Computed values

When the gas-phase ligand exchange Pt(MeCp)(CH3)3 + Al(C2H5)3 → Pt(C2H5)(MeCp)(CH3)2 + Al(C2H5)2(CH3) is calculated with transition-state theory with Eckart tunneling on ωB97M-V//ωB97X-D3(BJ) (remark: not checked against measurements; a lower saddle may exist), the log10(k∞/k_coll) at 100 °C is -18.6, the log10(k∞/k_coll) at 200 °C is -16.4, the log10(k∞/k_coll) at 300 °C is -14.9 and the log10(k∞/k_coll) at 400 °C is -13.8.